Simulation summary

| crystal | functional | spectral bandwidth of optical hyperbolicity [eV] | chroma | L* | CIELAB a* | b* value | minimum plasma energy over polarizations [eV] |
|---|---|---|---|---|---|---|---|
| C14 Laves phase LuRe₂ | r²SCAN | 0.00 | 6 | 83.1 | 1 | 6 | 3.98 |